Crystal & System & Method & Remark & Result \\
\hline
clean (0001) surface of ruthenium & reaction Ru(tmm)(CO)3 → Ru(tmm)(CO)2* + CO* (Ru(tmm)(CO)3 = tricarbonyl(trimethylenemethane)ruthenium) at a full inhibitor layer of octylphosphonic acid (bound by OctPO3H2 → PC8H18O3* + ½ H2; 5.7 per nm²), 1.57 nm² surface unit cell, gas-phase pressure of 10 Pa & transition-state theory on rev-vdW-DF2//r2SCAN+rVV10 & not checked against measurements; a surface atom is drawn up, over an unknown barrier; an inhibitor lifts off the surface, over an unknown barrier; from a constrained structure, not a true saddle; includes a rearrangement of the surface; other bonds change too; the top may be a constrained point on the way into the layer; with estimated vibrations & lg(k/s⁻¹) for the reaction starting from the adsorbed state, 250 °C -61.4 \\
methyl-terminated amorphous SiO2 with residual OH (2.8 Si-CH3 and 1.4 OH per nm²), a model of SiOCH & (1,3-cyclohexadiene)(methylcyclopentadienyl)iridium adsorbed, A = 1.45 nm² per cell & r2SCAN+rVV10 & one patch of a glass that a learned potential made; the slab may have a lower form & shortest Ir–H distance between the molecule and the surface (Ir in the molecule, H in the surface) 2.61 Å; max. Δd/d_0 of the molecule's Ir-C bonds on adsorption 3 %; net QTAIM (Bader) charge of the adsorbed species 0.05 e \\
amorphous Si3N4 with 4.3 NH2 and 4.3 NH per nm², carrying the product of RuCpEt(CO)2 → RuC9H10O2* (with new covalent bonds) & reaction Ru(C5H5)Et(CO)2* + H2 → RuHEt(CO)2* + CpH, A = 1.16 nm² per cell & ωB97M-V//r2SCAN+rVV10 & not checked against measurements; its edge-sharing tetrahedra may be unusually reactive; one patch of a glass that a learned potential made; the reference surface relaxed to a lower form; the slab has a lower form & barrier height measured from the adsorbed state 2.20 eV; TS energy relative to separated reactants 2.08 eV; reaction energy from the separated reactants to the adsorbed products 1.25 eV; overall reaction energy, separated reactants to separated products 2.05 eV; energy required to desorb the gaseous product 0.79 eV \\
hydroxyl-covered (-111) face of monoclinic-phase HfO2 with 2.3 singly coordinated and 2.3 bridging OH species per nm² & reaction O-H* + Ru(tmm)(CO)3 → O-Ru(CO)3(tmm·H)* (Ru(tmm)(CO)3 = tricarbonyl(trimethylenemethane)ruthenium), A = 1.31 nm² per cell & HSE06-D3(BJ)//r2SCAN+rVV10 & r2SCAN+rVV10 missed its lab check on barriers; a lower path may exist; the reference surface relaxed to a lower form; the surface rearranged as it relaxed & TS energy relative to separated reactants 0.43 eV \\
bare W(110) & reaction Si2Cl6 → Si(SiCl3)Cl2* + Cl* at a full inhibitor layer of aniline (bound by aniline → C6H6N* + ½ H2; 2.7 per nm²), less one molecule per cell,, 1.48 nm² cell & r2SCAN+rVV10 & not checked against measurements; other bonds change too & TS energy relative to separated reactants -3.32 eV; increase in TS energy caused by the inhibitor, relative to the uninhibited surface, each at its best site -2.58 eV; reaction energy from the separated reactants to the adsorbed products -3.36 eV \\
TiN (100), bare & H2 adsorbed on a full inhibitor layer of N,N-dimethylaniline (bound by PhNMe2 → C8H10N* + ½ H2; 2.2 per nm²), A = 1.78 nm² per cell & r2SCAN+rVV10 & - & shortest H–C distance between the molecule and the surface (H in the molecule, C in the surface) 2.93 Å; net QTAIM (Bader) charge of the adsorbed species -0.01 e \\
Cu2O(100) with 5.6 bridging OH per nm² (a model of copper's native oxide), carrying the product of Ru(cymene)(chd) → C16H21Ru* + H* (by C-H scission, and then H2O leaves to the gas, taking the surface's OH with it) & reaction Ru(cymene)(C6H7)* + H2 → Ru(C6H7)(H2)* + cymene (with the co-reactant's H-H bond parted), 1.43 nm² surface unit cell, gas-phase pressure of 10 Pa & transition-state theory on rev-vdW-DF2//r2SCAN+rVV10 & not checked against measurements; a lower path may exist; crowded by its periodic images; from a constrained structure, not a true saddle; the precursor's own reaction is doubtful; with estimated vibrations & Arrhenius activation energy referenced to the adsorbed state at 250 °C 1.61 eV; lg(k/s⁻¹) for the reaction starting from the adsorbed state, 250 °C -3.1 \\
clean (111) surface of iridium & reaction SiC5H14N* → SiC4H12N* + CH* + H* at a full inhibitor layer of (dimethylamino)trimethylsilane (bound by SiMe3(NMe2) → SiC5H14N* + ½ H2; 1.9 per nm²), A = 1.59 nm² per cell & transition-state theory on r2SCAN+rVV10 & this method missed its lab check on layers' densities and losses; faster ways of decomposing weren't searched; other bonds change too; the product can fall back, so it assumes a further step that takes 1 s; the products may lie far above their lowest places; with estimated vibrations & common logarithm of the net per-site reaction rate in s⁻¹ at 150 °C, competition from other reactions ignored 8.3; common logarithm of the net per-site reaction rate in s⁻¹ at 250 °C, competition from other reactions ignored 9.2; common logarithm of the net per-site reaction rate in s⁻¹ at 350 °C, competition from other reactions ignored 9.5; common logarithm of the net per-site reaction rate in s⁻¹ at 450 °C, competition from other reactions ignored 8.4 \\